1. sublimation Ti2(OiPr)6Cl2(s) → Ti2(OiPr)6Cl2(g), molecular solid, space group P43212, 4 formula units in the primitive cell: rev-vdW-DF2 (remark: this method missed its lab check on differences between like compounds) change in zero-point energy on sublimation -1.6 kJ/mol
2. AsH3 on the bare GaAs(110) surface, non-dissociative adsorption, θ = 0.74 nm⁻²: r2SCAN+rVV10 (remark: this method missed its lab check) adsorption energy (negative if bound) -0.66 eV
3. NO on CH2CHCH2-precovered Ru(0001) (2.9 CH2CHCH2/nm²), supercell area of 1.02 nm²: rev-vdW-DF2 shortest bond from adsorbate N to surface Ru 2.02 Å, N-O bond length within the adsorbate 1.25 Å
4. C interstitial defect in the vicinity of the nitrided SiO2/4H-SiC{0001} polar-face interface, 0.6 Å into the amorphous SiO2 from interface 2, the C face, (000-1), of 4H-SiC against nitrided SiO2, bonded to 1 C + 3 Si at charge +2, bonded to 1 C + 2 Si at charge -4: HSE06 hybrid DFT (remark: one site in one model; its rebonding leaves an atom further out short of a bond; the defect moves or rebonds away from this site; this method missed its lab check) isotropic C-13 hyperfine coupling of the atom with the most spin (charge state -3) 13.3 MHz
5. O-covered Pt(111) (0.25 ML, fcc sites, 2×2), C atom (in C3H9Si; bonded to 3 H and Si; one of 3 alike) of reacted SiMe3Cl (split into C3H9Si (on O) and Cl (on Pt)), surface coverage 0.94 nm⁻²: r2SCAN+rVV10 (remark: other products may be lower) bond length C-H 1.09 Å, bond length C-Si 1.85 Å, height above the adsorbate-free surface's top heavy atom 2.5 Å
6. a-InZnO (In:Zn = 5:1), In atom (bonded to 5 O; 3.49 Å from the defect) at an O vacancy (charge 0; the missing O was bonded to 3 In; nearest metals In at 2.3 Å, In at 2.3 Å, In at 2.4 Å, In at 2.8 Å and In at 3.2 Å): HSE06 on r2SCAN geometries (remark: such values missed their lab check, which had only other elements; a learned potential made the glass; the sign means little, as η is near 1) quadrupole coupling C_Q of ¹¹⁵In 166 MHz
7. bare (111) face of Cu2O, Si atom (bonded to 3 C and Cl) of intact adsorbed SiMe3Cl, surface coverage 0.81 nm⁻²: r2SCAN ΔSCF on r2SCAN+rVV10 geometries (remark: not checked against measurements; another termination may be more stable; the surface is metastable, as it has a lower form; includes a rearrangement of the slab; at best metastable, as a reacted form is lower; less sure, as electrons probably drifted into a level that the hole pulls down) core-level Si 2p3/2 binding-energy shift (relative to Si bonded to 3 C and Cl in gaseous SiMe3Cl) -0.01 eV, final-state (screening) part of the Si 2p3/2 shift (relative to Si bonded to 3 C and Cl in gaseous SiMe3Cl) -1.43 eV
8. a-InGaO (In:Ga = 1:1), O atom (neighbours Ga at 1.77 Å (which has 4 O), Ga at 1.79 Å (4 O)), pristine, quenched model 8, 1 eV broadening, energies calibrated against the measured ZnO peak: r2SCAN with half a core hole (remark: such values missed their lab check; a learned potential made the glass) onset of the O K-edge absorption (where the cross-section reaches 0.25 Mb) 531.88 eV, centroid of the O K-edge absorption (over 528 to 548 eV) 538.97 eV, peak energy of the O K-edge absorption (1st of 2 peaks) 537.0 eV, peak energy of the O K-edge absorption (2nd of 2 peaks) 539.5 eV